Computed values

PtSn(10-10) covered by ZrSi2(021)
functional: r2SCAN+rVV10
separation work: 1.76 J m⁻²
minimum interfacial distance: 2.36 Å
interfacial contact potential: 0.341 eV

GaAs(110) covered by RbTbSe2(10-11)
functional: r2SCAN+rVV10
separation work: 0.190 J m⁻²
minimum interfacial distance: 3.35 Å
dipole potential step across the interface: -0.754 eV

Re(0001) covered by Sr(0001)
functional: r2SCAN+rVV10
separation work: 2.22 J m⁻²
minimum interfacial distance: 2.93 Å
interfacial contact potential: -2.21 eV

NaYS2(10-14) covered by Fe3Si(100)
functional: r2SCAN+rVV10
remark: this method failed a lab check: work of separation
separation work: 1.27 J m⁻²

rhombohedral Al2O3(01-12) covered by Cu(110)
functional: r2SCAN+rVV10
remark: this method failed a lab check: work of separation
separation work: 1.28 J m⁻²

cubic CdS(100) covered by PtP2(100)
functional: r2SCAN+rVV10
separation work: 1.43 J m⁻²
minimum interfacial distance: 2.08 Å
dipole potential step across the interface: -0.894 eV

TiS2(0001) covered by PtIn2(111)
functional: r2SCAN+rVV10
remark: this method failed a lab check: work of separation
separation work: 0.868 J m⁻²

I4/mmm La2O2Te(102) on P4mm BaTiO3(100)
functional: r2SCAN+rVV10
separation work: 1.69 J m⁻²
minimum interfacial distance: 1.86 Å
dipole potential step across the interface: -1.20 eV

RuAl(110) covered by Na(110)
functional: r2SCAN+rVV10
separation work: 1.45 J m⁻²
minimum interfacial distance: 2.86 Å
interfacial contact potential: -1.87 eV

hexagonal BN(0001) covered by CaCd2P2(0001)
functional: r2SCAN+rVV10
separation work: 0.408 J m⁻²
minimum interfacial distance: 3.05 Å
dipole potential step across the interface: 0.699 eV

NbP(103) covered by TaP(103)
functional: r2SCAN+rVV10
separation work: 2.68 J m⁻²
minimum interfacial distance: 2.54 Å
interfacial contact potential: -0.0182 eV

P63/mcm Sc5Ge3(10-10) on P-421c Pd4Se(100)
functional: r2SCAN+rVV10
separation work: 4.11 J m⁻²
minimum interfacial distance: 2.43 Å
interfacial contact potential: -1.89 eV

SrMoO4(001) covered by LaMg3(100)
functional: r2SCAN+rVV10
remark: this method failed a lab check: work of separation
separation work: 1.05 J m⁻²

TiSi2(010) [Fddd] covered by Cu2GeTe3(010)
functional: r2SCAN+rVV10
separation work: 1.50 J m⁻²
minimum interfacial distance: 2.25 Å
interfacial contact potential: 0.257 eV

Cu2MgSiS4(110) covered by Ru5Si3(100)
functional: r2SCAN+rVV10
remark: this method failed a lab check: work of separation
separation work: 1.52 J m⁻²

Li3P(0001) covered by SrF2(111)
functional: r2SCAN+rVV10
separation work: 1.07 J m⁻²
minimum interfacial distance: 1.78 Å
dipole potential step across the interface: 0.445 eV

Mo(110) in contact with LiCl(001)
functional: r2SCAN+rVV10
remark: this method failed a lab check: a work of adhesion's change between two substrates
ideal work of separation (W_sep): 0.520 J m⁻²
W_adh (upper limit 2 × metal surface energy): 0.521 J m⁻²
contact angle (CA): 148 degrees

R-3 CaSnO3(0001) on R-3m GeSb2Te4(0001)
functional: r2SCAN+rVV10
separation work: 0.340 J m⁻²
minimum interfacial distance: 3.36 Å
dipole potential step across the interface: -0.636 eV

Si(110) covered by K2SnCl6(110), fit 2
functional: r2SCAN+rVV10
separation work: 1.05 J m⁻²
minimum interfacial distance: 2.14 Å
dipole potential step across the interface: -0.577 eV

NdOBr(001) covered by Ti2AlC(0001)
functional: r2SCAN+rVV10
remark: this method failed a lab check: work of separation
separation work: 1.03 J m⁻²

Pnma SrNbO3(010) on Pm-3m NbRh3(100)
functional: r2SCAN+rVV10
separation work: 3.76 J m⁻²
minimum interfacial distance: 2.09 Å
interfacial contact potential: -3.05 eV

Pm-3m LaPd3(111) on P-31c Ti6O(0001)
functional: r2SCAN+rVV10
separation work: 3.70 J m⁻²
minimum interfacial distance: 2.71 Å
interfacial contact potential: -0.984 eV

Fm-3m Cu(110) on C2/c YNbO4(010)
functional: r2SCAN+rVV10
remark: this method failed a lab check: work of separation
separation work: 0.935 J m⁻²

trigonal La2O3(01-11) covered by GeSb2Te4(0001)
functional: r2SCAN+rVV10
separation work: 0.370 J m⁻²
minimum interfacial distance: 3.13 Å
dipole potential step across the interface: 0.249 eV

TiSi(210) covered by HoRh(110)
functional: r2SCAN+rVV10
separation work: 2.67 J m⁻²
minimum interfacial distance: 2.35 Å
interfacial contact potential: -0.670 eV

P4/mmm CoPt(100) on R-3m MgAl2Se4(0001)
functional: r2SCAN+rVV10
remark: this method failed a lab check: work of separation
separation work: 0.851 J m⁻²

Ba2BiSbO6(10-11) covered by TbAsO4(110)
functional: r2SCAN+rVV10
separation work: 0.817 J m⁻²
minimum interfacial distance: 2.16 Å
dipole potential step across the interface: 2.70 eV

rhombohedral CuAlO2(01-12) covered by In(101)
functional: r2SCAN+rVV10
remark: this method failed a lab check: work of separation
separation work: 0.604 J m⁻²

rhombohedral MoS2(0001) covered by TiO2(101) [P4_2/mnm]
functional: r2SCAN+rVV10
separation work: 0.374 J m⁻²
minimum interfacial distance: 2.95 Å
dipole potential step across the interface: 0.0942 eV

P21/c Ba3P14(010) on P21/m TiS3(001)
functional: r2SCAN+rVV10
separation work: 0.232 J m⁻²
minimum interfacial distance: 3.32 Å
dipole potential step across the interface: 0.515 eV

Im-3m K(100) on Fd-3m Ge(100), fit 3
functional: r2SCAN+rVV10
remark: this method failed a lab check: work of separation
separation work: 1.42 J m⁻²

tetragonal HfO2(001) covered by tetragonal YSi2(001)
functional: r2SCAN+rVV10
remark: this method failed a lab check: work of separation
separation work: 0.989 J m⁻²